Simulation summary

An O atom (neighbours In at 2.19 Å (which has 5 O), In at 2.21 Å (5 O), In at 2.23 Å (5 O), In at 2.32 Å (6 O); 2.64 Å from the defect) at an O vacancy (charge +1; the missing O was bonded to 2 In and 1 Zn; nearest metals Zn at 1.9 Å, In at 2.0 Å, In at 2.0 Å, Ga at 3.3 Å and Zn at 3.6 Å) in amorphous InGaZnO4 (cooled at 3 K/ps) was studied in LAK on r2SCAN geometries (remark: not checked against measurements; a learned potential made the glass; this form is never the stable one in HSE06), where its ¹⁷O a_iso equals -106 MHz, its ¹⁷O HFC tensor principal value of least magnitude equals -93.0 MHz, its intermediate-magnitude principal value of the ¹⁷O hyperfine tensor equals -93.0 MHz and its ¹⁷O hyperfine coupling Azz (largest-magnitude principal value) equals -132 MHz.